DFT results

crystal; space group; system; method; density of states within about 0.2 eV of the Fermi level [states/eV per atom]
hexagonal ScTa₃Zr₂; #189; fixed ScHf₃Zr₂ cell; r²SCAN-L; 1.313